DFT results

| Crystal | Space group | expt. | Method | Result |
|---|---|---|---|---|
| Zr$_{5}$Sn$_{3}$N | No. 193 | - | r²SCAN | V$_{zz}$ at the Sn nucleus -15.9 ×10²¹ V/m²; Sn quadrupolar asymmetry parameter η$_{Q}$ 0.77; V$_{zz}$ at the N nucleus -1.05 ×10²¹ V/m²; N quadrupolar asymmetry parameter η$_{Q}$ 0.00; N NQCC (absolute value) 0.520 MHz; maximum nitrogen nuclear quadrupole resonance (NQR) frequency 0.390 MHz |
| CaPdGe | No. 187 | - | r²SCAN | shortest Pd–Ge bond length 2.50 Å; shortest Ca–Pd bond length 3.16 Å |
| SrAcVO$_{4}$ | No. 107 | - | r²SCAN+U | mean atoms-in-molecules (AIM) basin volume for Sr 16.3 Å³; mean atoms-in-molecules (AIM) basin volume for Ac 20.8 Å³; mean atoms-in-molecules (AIM) basin volume for V 7.7 Å³; mean atoms-in-molecules (AIM) basin volume for O 13.5 Å³ |
| CeAg2Si2 | I4/mmm | - | r²SCAN | N(E$_{F}$) 0.28 per eV per atom |
| BaSi$_{2}$ | No. 191 | BaSi2 (Pnma): formation enthalpy -36.6 kcal/mol (298 K) | r²SCAN | ΔH$_{f}$ -0.39 eV/atom |
| ErZrSb | No. 139 | - | r²SCAN | nearest-neighbour Zr–Zr distance 3.01 Å; shortest Zr–Sb bond length 3.07 Å; shortest Er–Sb bond length 3.08 Å |
| Sr$_{7}$Cu$_{44}$As$_{23}$ | No. 225 | - | r²SCAN | mean atoms-in-molecules (AIM) basin volume for Sr 17.7 Å³; mean atoms-in-molecules (AIM) basin volume for Cu 12.6 Å³; mean atoms-in-molecules (AIM) basin volume for As 20.8 Å³ |
| Ba4In2Te2S5 | P4/mbm | - | r²SCAN+rVV10 | B/G ratio 1.79; v$_{l}$ 3.63 km/s; shear sound velocity 2.06 km/s; mean sound velocity v$_{m}$ 2.29 km/s; θ$_{D}$ 220 K; minimum phonon thermal conductivity 0.45 W m-1 K-1 |
| Na2CdPtO4 | P2/m | - | r²SCAN | electron density-of-states effective mass 1.1 m_0; N$_{c}$ at 300 K 2.8e+19 cm^-3; ΔE to next CB 1.30 eV; valence-band hole effective mass 1.5 m_0; valence band DOS mass 3.1 m_0; VB effective density of states at 300 K 1.4e+20 cm^-3 |
| BaCrSn$_{2}$F$_{8}$ | No. 2 | - | r²SCAN+U+rVV10 | CBM effective mass 0.86 m_0 |
| KLi$_{2}$LaCl$_{6}$ | No. 146 | - | r²SCAN+rVV10 | number of electrons in occupied 3p states per K atom 6.0; centroid of the occupied K 3p PDOS (E$_{VBM}$ = 0) -10.90 eV; number of electrons in occupied 5d states per La atom 1.5; number of electrons in occupied 4f states per La atom 0.2; centroid of the occupied La 4f PDOS (E$_{VBM}$ = 0) -0.85 eV; number of electrons in occupied 3p states per Cl atom 5.6 |
| C$_{26}$H$_{18}$Br$_{4}$CuN$_{4}$O$_{2}$ | No. 2 | - | r²SCAN+rVV10 | m$_{e}$* at 2° from c 19 m_0 |